{"formula": "the gas-phase reaction Ru(EtCp)(dmpd) + Si(NH2)4 → Ru(EtCp)(NH2) + Si(NH2)3(CH(C(CH2)(CH3))2)", "case": "second reactant: a molecular model of an amino group; surface modeled: silicon nitride; dmpd: 2,4-dimethylpentadienyl", "xc": "PW6B95-D3(BJ)//ωB97X-D3(BJ)", "remark": "not checked against measurements; another of the model's groups binds in the highest saddle, which may lie too low", "enthalpy of the singlet transition state for step 1 of 2 relative to the separated reactants at 298 K [kJ/mol]": 194.7}
{"formula": "Sc diffusion along the coincidence interface between Rh (111) and the O-terminated (0001) face of α-quartz SiO₂", "case": "surface cell ratio 13:4, misorientation 13.9°, ε1 = -1.5% and ε2 = -1.5% in SiO₂", "xc": "RPBE", "remark": "the same calculation in r2SCAN missed its lab check; an idealized interface; metastable, as the host can rebuild around the defect", "Sc–V pair migration energy along [1̄01] (Rh sites) [eV]": 2.05, "Sc–V pair migration energy along [12̄1] (Rh sites) [eV]": 2.05, "Sc interstitial/interstitialcy migration energy, [1̄01] direction [eV]": 1.49, "Sc interstitial/interstitialcy migration energy, [12̄1] direction [eV]": 1.49}
{"formula": "a-InGaZnO₄ (low density, 5.53 g/cc)", "case": "In atom (bonded to 6 O; 3.68 Å from the defect) at an O vacancy holding two H (charge 0; as two H on metals; the missing O was bonded to 3 In and 1 Ga; nearest metals Ga at 1.9 Å, In at 2.3 Å, In at 2.4 Å, In at 2.8 Å and Zn at 3.3 Å)", "xc": "HSE06 on r2SCAN geometries", "remark": "such values missed their lab check, which had only other elements; a learned potential made the glass; includes a lasting rearrangement of the glass", "¹¹⁵In C_Q [MHz]": -214}
{"formula": "EtOH adsorbed on GaAs(110), with one OH on each top Ga and one H on each top As", "case": "0.74 intact molecules per nm²", "xc": "HSE06-D3//r2SCAN+rVV10", "remark": "not checked against measurements; the surface is metastable, as it has a lower form", "E_slab+ads − E_slab − E_ads,free [eV]": -0.83}
{"formula": "dissociation of adsorbed C₂H₆ into 2 adsorbed CH₃ on the Al-terminated Ni₂Al₃(101̄1) surface", "xc": "harmonic transition-state theory on r2SCAN+rVV10//rev-vdW-DF2", "remark": "the same calculation in rev-vdW-DF2 missed its lab check on barriers", "log10 of the forward rate coefficient in s⁻¹ at 200 °C": -9.3, "log10 of the forward rate coefficient in s⁻¹ at 300 °C": -5.5, "log10 of the forward rate coefficient in s⁻¹ at 400 °C": -2.7, "log10 of the reverse rate coefficient in s⁻¹ per surface site at 300 °C, for unit coverages of the reacting species": -14.2, "log10 of the probability of reaction per surface impingement from the gas at 300 °C": -17.3}
{"formula": "AlClI_ads → AlI_ads + Cl_ads on aluminum-terminated NiAl(100)", "xc": "RPBE//rev-vdW-DF2", "remark": "this method puts whole depositions too far uphill", "ΔE of reaction with adsorbates at infinite separation [eV]": -0.61}
{"formula": "vapor-phase conversion of Ti(CH₃)Cl₃ and CH₃ into Ti(CH₃)Cl₂ and CH₃Cl by an abstraction mechanism", "xc": "ωB97M-V//ωB97X-D3(BJ)", "remark": "this method missed its lab check on activation energies", "ΔH‡(298 K) relative to separated reactants on the doublet surface [kJ/mol]": 64.0}
{"formula": "hydroxylated monoclinic HfO₂(1̄11) (2.3 terminal and 2.3 bridging OH per nm²) with OH replaced by F at 3.1 per nm²", "case": "recoil ejection of Hf from the surface, kick along the outward normal to the Hf atom, which has 6 Hf-O and 1 Hf-F bonds to the surface and lies 2.01 Å below the highest atom, 1.31 nm² cell at 0 K, one trajectory after a recoil of 24.01 eV, the departing fragment being the kicked atoms with any ligands that hung on them, less any that have broken away", "xc": "r2SCAN molecular dynamics", "perpendicular kinetic energy of the ejecting fragment, t = 124.3 fs [eV]": 1.72, "perpendicular kinetic energy of the ejecting fragment, t = 163.87 fs [eV]": 2.25, "perpendicular kinetic energy of the ejecting fragment, t = 193.87 fs [eV]": 2.20, "perpendicular kinetic energy of the ejecting fragment, t = 225.98 fs [eV]": 1.58}
{"formula": "bare Ge(100) slab with p(2×2) dimer buckling", "case": "C atom (bonded to 3 C) of intact adsorbed Ru(EtCp)2, adsorbed at a surface density of 0.78 × 10¹⁴ per cm²", "xc": "PBEsol ΔSCF on r2SCAN+rVV10 geometries", "remark": "its lab check passed, but had no case like this; partly dissociated, with a bond stretched by over 18%; less sure, as electrons probably drifted into a level that the hole pulls down", "C 1s core ionization energy (relative to the vacuum level of the surface with no adsorbate, calibrated using one experimental peak) [eV]": 289.36}
{"formula": "(101)-oriented alpha-cristobalite SiO₂ with a silanol number of 4.9 OH/nm2 (all single silanols)", "case": "reaction O-SiHCl2* + NH3 → O-SiCl2(NH2)* + H2 (co-reactant's ligand exchange; following O-H* + SiHCl3 → O-SiHCl2* + HCl; the grafted Si is bonded to one O of the surface), cell area 1.63 nm²", "xc": "HSE06-D3(BJ)//r2SCAN+rVV10 with a ωB97M-V cluster correction", "remark": "r2SCAN+rVV10 missed its lab check on barriers", "activation energy from the adsorbed state [eV]": 1.68, "TS energy relative to isolated reactants [eV]": 0.99, "Ea,rev (from adsorbed products) [eV]": 1.79}
{"formula": "zinc blende GaN with Li on 4.17% of the cation sites and P on 4.17% of the cation sites", "case": "stress-free, one quasi-random Ga44Li2P2N48 cell", "xc": "r2SCAN+rVV10", "mean qB(Ga) [e]": 1.65, "mean qB(P) [e]": 3.46, "mean qB(Li) [e]": 0.87, "mean qB(N) [e]": -1.70}
{"formula": "BOC(CH3)(CHC(CH3)(O)) adsorbed on Pt(111)", "xc": "optB88-vdW//rev-vdW-DF2", "remark": "the same calculation in rev-vdW-DF2 missed its lab check", "ΔEf [BH₃(g)/H₂O(g)/CH₄(g)/H₂(g) reference] [eV]": 1.85}